First-principles data

Calculations on Nb2Cr2CN (P4mm, #99) with DFT-r2SCAN yield a density of states within about 0.2 eV of the Fermi energy of 0.405 states/eV per atom. With DFT (LDA), we obtain for a (110) film of magnesium oxide (MgO) (about 7 Å thick, with Ni for the outermost Mg) a density of states within about 0.2 eV of the Fermi energy of 0.676 states/eV per atom, a near-EF spin polarization of -76.66 % and a maximum atom-resolved spin moment of 1.424 μ_B. With DFT-PBE, we obtain for rock salt scandium nitride a density of states within about 0.2 eV of the Fermi energy of 0.025 states/eV per atom. Calculations on Na2AgSn (P63/mmc) with DFT-PBE yield a density of states within about 0.2 eV of the Fermi energy of 0.556 states/eV per atom.